Calculated properties

Within RPBE//rev-vdW-DF2, Ta–ligand bond scission (Ta((CH3)3CN)(NH2)* → Ta(NH2)* + (CH3)3CN*) on the N termination of ε-TaN(10-11) is found to have an activation barrier from the adsorbed reactant of 1.20 eV.
Within r²SCAN+rVV10//rev-vdW-DF2, the reaction CH3CH2CHC* → CH3CHCHC* + H* on Ru(10-15) (remark: the same calculation in rev-vdW-DF2 missed its lab check) is found to have an activation barrier from the adsorbed reactant of 0.06 eV.